Calculated properties

We ran rev-vdW-DF2//r2SCAN+rVV10 on the reaction Si2Cl6 → SiCl3* + SiCl3* (dissociative adsorption; SiCl3 = trichlorosilyl) on bare Cu2O(111) (slab area 1.24 nm² per cell) (remark: not checked against measurements; other bonds change too) and found that its reaction energy (from the separated reactants to the product) is -2.69 eV.
When a Ta-for-Hf substitution next to a N interstitial defect in monoclinic hafnium dioxide (charge +1, spin 1/2, about C1 symmetry, nucleus: Hf with 6 O at 2.03 to 2.24 Å and 1 N at 2.20 Å, 2.2 Å from the atom with the most spin) is calculated with hybrid DFT (HSE06) (remark: this charge is never the stable one), the net spin on the atom (in its Voronoi cell) is 0.002 electrons and the net d spin on the atom (in its PAW sphere) is -0.002 electrons.
When (CH3)3CNH2 on rhodium(111) with a Me-amd precoverage of 2.5 per nm² (1.57 nm² cell, Me-amd: N,N'-dimethylacetamidinate) is calculated with optB88-vdW//rev-vdW-DF2 (remark: the same calculation in rev-vdW-DF2 missed its lab check on clean surfaces; the clean surface's cell may differ in width), the change in adsorption energy from the clean surface (positive if weaker) is 0.27 eV.
We ran optB88-vdW//rev-vdW-DF2 on the reaction Cu(hfac)(cod)* → Cu(hfac)* + cod* on Al-terminated θ-CuAl2(001) precovered with 15.9 Al per nm² (1.83 nm² cell, cod: 1,5-cyclooctadiene, hfac: hexafluoroacetylacetonate) (remark: the same calculation in rev-vdW-DF2 missed its lab check on clean surfaces' barriers; the saddle has no imaginary mode on a rigid slab; the surface itself rearranges) and found that its energy of the transition state relative to the gas-phase reactant is -2.70 eV.
We ran RPBE on Zr substituting for Al at the Σ5 (210)[001] symmetric tilt grain boundary in CsCl-type NiAl (0.37 nm² of GB area per Zr atom, stretched perpendicular to the GB plane at 0 K, in-plane lattice parameters fixed, bicrystal of 88 sites, 5.7 Å minimum width, GBs 14 Å apart, strain measured from the undoped bicrystal length, tension taken as positive) and found that its normal stress (at 14.25% strain) is 16.2 GPa.
We ran hybrid DFT (HSE06) on a F-for-O substitution next to an Y-for-Ge substitution in alpha-quartz germanium oxide (charge +1, spin 1/2, about C1 symmetry, nucleus: Y with 5 O at 2.00 to 2.76 Å and 1 F at 2.19 Å, part of the defect, 2.63 Å from the atom with the most spin) (remark: the isotropic part lacks core polarization) and found that its principal ⁸⁹Y hyperfine value (smallest in size) is 2.83 MHz, its principal ⁸⁹Y hyperfine value (middle in size) is 2.90 MHz and its principal ⁸⁹Y hyperfine value (largest in size) is 2.98 MHz.
When a Cl atom (bonded to Hf; one of 2 alike) of intact adsorbed HfCl4 on clean p(2×2)-reconstructed Si0.5Ge0.5(100) surface with asymmetric dimers (adsorbed at a surface density of 0.82 × 10¹⁴ per cm²) is calculated with PBEsol ΔSCF on r2SCAN+rVV10 geometries (remark: not checked against measurements; one random arrangement of the alloy; less sure, as electrons probably drifted into a level that the hole pulls down), the core-level Cl 2p3/2 binding-energy shift (relative to Cl bonded to Hf in gaseous HfCl4) is -2.41 eV.
We ran HSE06 on r2SCAN geometries on an O atom (bonded to 4 In at 2.12 to 2.55 Å) in amorphous indium zinc oxide with an atomic In:Zn ratio of 2:1 (non-defective cell, melt-quench realization 6) (remark: such values missed their lab check; a learned potential made the glass) and found that its quadrupole coupling C_Q of ¹⁷O is 2.17 MHz.
When an O atom (bonded to 3 Ga; 2.45 Å from the defect) at an O vacancy (charge +2; the missing O was bonded to 1 In and 3 Ga; nearest metals In at 2.0 Å, Ga at 2.3 Å, Ga at 2.3 Å, Ga at 2.6 Å and Ga at 3.4 Å) in a-In–Ga–Zn–O with cation ratio In:Ga:Zn = 1:2:1 is calculated with DFT (r2SCAN) (remark: such values missed their lab check; a learned potential made the glass; includes a lasting rearrangement of the glass), the quadrupole coupling C_Q of ¹⁷O is 5.72 MHz and the field-gradient asymmetry η is 0.50.
When the reaction O-AlMeCl* + H2O2 → O-AlCl(OOH)* + CH4 (co-reactant's ligand exchange; following O-H* + AlMe2Cl → O-AlMeCl* + CH4; the grafted Al is bonded to one O and one OH of the surface) on low-cristobalite SiO2(101) carrying 4.9 single (Q³) SiOH groups per 100 Å² (slab area 1.63 nm² per cell) is calculated with transition-state theory on RPBE//r2SCAN+rVV10 (remark: r2SCAN+rVV10 missed its lab check on barriers), the log10 of the rate constant of crossing the barrier in s⁻¹ (from the adsorbed state, 300 °C) is 4.7 and the log10 of the rate constant of crossing the barrier in s⁻¹ (from the adsorbed state, 400 °C) is 5.8.
When cubic zirconium mononitride (Fm-3m) (uniaxial strain εzz, z ⊥ (110), εxx = εyy = εxy = 0) is calculated with DFT-PBEsol (remark: past the first instability in r2SCAN), the true tensile stress (at 18% tensile strain) is 46.3 GPa, the true tensile stress (at 21% tensile strain) is 48.8 GPa, the true tensile stress (at 24% tensile strain) is 50.3 GPa, the true tensile stress (at 27% tensile strain) is 50.7 GPa, the true tensile stress (at 30% tensile strain) is 50.5 GPa and the true tensile stress (at 33% tensile strain) is 50.1 GPa.
We ran rev-vdW-DF2 on SiCl4 adsorbed on Ru/Si-terminated CsCl-type RuSi(110) precovered with 2.1 tmm per nm² (0.97 nm² cell, tmm: trimethylenemethane) (remark: this method missed its lab check on clean surfaces) and found that its adsorption energy (negative if bound) is -0.47 eV and its change in adsorption energy from the clean surface (positive if weaker) is -0.06 eV.
We ran DFT (r2SCAN) on an O atom (bonded to 1 Ga and 3 Zn; 3.23 Å from the defect) at an O vacancy holding two H (charge 0; as two H on metals; the missing O was bonded to 1 Ga and 3 Zn; nearest metals Ga at 1.6 Å, Zn at 2.1 Å, Zn at 2.2 Å, Zn at 3.0 Å and Zn at 3.5 Å) in amorphous Ga-Zn oxide (Ga:Zn = 1:5) (remark: not checked against measurements; a learned potential made the glass; includes a lasting rearrangement of the glass; with the core hole its sign may differ) and found that its initial-state O 1s binding-energy shift (relative to its element's mean in the defect-free film) is 0.46 eV and its initial-state O 1s binding-energy shift (relative to the same atom without the defect) is -0.03 eV.
When a C-for-N substitution next to a H interstitial defect in β-silicon nitride (on N bonded to 3 Si at 1.74 Å on average, magnetization 1 μB per cell at charge -1 and 0 μB per cell at charge -2, not the lowest-energy form at charge -2) is calculated with DFT (r2SCAN) (remark: one charge is never the lowest (negative U); the pair isn't bound at some charges), the mass-weighted displacement ΔQ between the charge states (-1/-2) is 2.59 amu^½ Å and the largest displacement of an atom between the charge states (-1/-2) is 0.28 Å.
When the reaction (CH3)3CNH2* → CH3C(CH2)(CH3)NH2* + H* on Ru(0001) precovered with 11.8 F per nm² (1.02 nm² cell) is calculated with harmonic transition-state theory on RPBE//rev-vdW-DF2 (remark: the barrier may be too high, as the path starts above the reactants' lowest state; may be too fast, as any rise to the separated fragments isn't counted), the log10 of the forward rate constant in s⁻¹ (200 °C) is -9.2, the log10 of the forward rate constant in s⁻¹ (300 °C) is -5.5 and the log10 of the forward rate constant in s⁻¹ (400 °C) is -2.9.
We ran r2SCAN+rVV10 on In-doped SrHfO3 perovskite with 1 In on Hf sites and 1 interstitial hydrogen per 8 f.u. (most stable configuration found, fully relaxed cell, P1 symmetry) (remark: not checked against measurements) and found that its effective coordination number of Hf is 6, its largest displacement of Hf from its ideal site is 0.12 Å, its mean bond length of In is 2.137 Å, its shortest bond of In is 2.068 Å, its effective coordination number of In is 5.9 and its largest displacement of In from its ideal site is 0.14 Å.